{"formula": "Mg₅Ag", "sg": "Amm2, no. 38", "xc": "r2SCAN", "cell volume per atom [Å³ per atom]": 20.7}
{"formula": "r-BS", "xc": "r2SCAN+rVV10", "magnetization M [Bohr magnetons per atom]": 0.00}